Calculated properties

| Formula | Symmetry | System | Theory | Remark | Result |
|---|---|---|---|---|---|
| cubic TiSrO3 | Pm-3m, cubic | Rh_Ti center | HSE06 hybrid DFT | - | nearest-neighbor Rh-O distance (charge state +2) 1.90 angstrom; off-center distance of the Rh dopant, charge state +2 0.00 angstrom; nearest-neighbor Rh-O distance (charge state +1) 1.86 angstrom; off-center distance of the Rh dopant, charge state +1 0.00 angstrom; nearest-neighbor Rh-O distance (charge state 0) 1.95 angstrom; off-center distance of the Rh dopant, charge state 0 0.00 angstrom |
| ferroelectric NbLiO3 | - | Rh_Nb center | HSE06 hybrid DFT | this charge state isn't settled | nearest-neighbor Rh-O distance (charge state -1) 1.92 angstrom; off-center distance of the Rh dopant, charge state -1 0.13 angstrom; nearest-neighbor Rh-O distance (charge state -2) 2.02 angstrom; off-center distance of the Rh dopant, charge state -2 0.18 angstrom; nearest-neighbor Rh-O distance (charge state -3) 2.04 angstrom; off-center distance of the Rh dopant, charge state -3 0.18 angstrom |